DFT results

transition-state theory on PBEsol predicts that one Hf adatom at the A step of Pt(111), the step with a square microfacet (remark: the same calculation in r2SCAN+rVV10 missed its lab check on barriers; the adatom is metastable, as it's lower once it enters or rearranges the surface) has a k_terrace per path for hopping (T = 25 °C) of 2e+09 s⁻¹, a k_terrace per path for hopping (T = 100 °C) of 8.4e+09 s⁻¹, a k_terrace per path for hopping (T = 250 °C) of 4.2e+10 s⁻¹ and a k_terrace per path for hopping (T = 400 °C) of 1e+11 s⁻¹.

transition-state theory on RPBE with r2SCAN+rVV10's prefactor gives one adsorbed tantalum atom at a step with a triangular microfacet (B type) on the (0001) surface of rhenium (remark: the same calculation in r2SCAN+rVV10 missed its lab check on barriers) a k_terrace per path for hopping (T = 25 °C) of 7.1e+07 s⁻¹, a k_terrace per path for hopping (T = 100 °C) of 5.5e+08 s⁻¹, a k_terrace per path for hopping (T = 250 °C) of 5.6e+09 s⁻¹ and a k_terrace per path for hopping (T = 400 °C) of 2e+10 s⁻¹.

transition-state theory on RPBE with PBEsol's prefactor predicts that one Au adatom at the A step of Pd(111), the step with a square microfacet (remark: the same calculation in r2SCAN+rVV10 missed its lab check on barriers; the slab's magnetism may be an artefact; only a scale, as the barrier is under 3 kT) has a k_terrace per path for hopping (T = 250 °C) of 1.3e+11 s⁻¹ and a k_terrace per path for hopping (T = 400 °C) of 2.1e+11 s⁻¹.

transition-state theory on RPBE gives a single Al adatom at an A step (with a square microfacet) of Co(0001) (remark: the same calculation in r2SCAN+rVV10 missed its lab check on barriers; only a scale, as the barrier is under 3 kT) a k_terrace per path for hopping (T = 25 °C) of 5.7e+11 s⁻¹, a k_terrace per path for hopping (T = 100 °C) of 7.4e+11 s⁻¹, a k_terrace per path for hopping (T = 250 °C) of 9.9e+11 s⁻¹ and a k_terrace per path for hopping (T = 400 °C) of 1.2e+12 s⁻¹.

transition-state theory on r2SCAN+rVV10 with PBEsol's prefactor predicts that one adsorbed zirconium atom at a step with a triangular microfacet (B type) on the (111) surface of rhodium (remark: this method missed its lab check on barriers; the slab's magnetism may be an artefact) has a k_terrace per path for hopping (T = 25 °C) of 1.7e+07 s⁻¹, a k_terrace per path for hopping (T = 100 °C) of 1.8e+08 s⁻¹, a k_terrace per path for hopping (T = 250 °C) of 2.6e+09 s⁻¹ and a k_terrace per path for hopping (T = 400 °C) of 1.2e+10 s⁻¹.